Simulation summary

At the r2SCAN meta-GGA level, AlBGaN3 (P3m1, no. 156) (at p = 12 GPa) shows a volumetric change of -4.633 %.

According to DFT (PBEsol), As4CZr4 (I4/mmm, no. 139) (at p = 1.5 GPa) has a volumetric change of -1.744 %.

At the DFT (PBE) level, BaN2Na4 (I41/amd, no. 141) (at p = 4 GPa) shows a volumetric change of -9.716 %.

According to DFT (PBEsol), Bi2O6PbSn (R32, no. 155) (at p = 5 GPa) has a volumetric change of -5.747 %.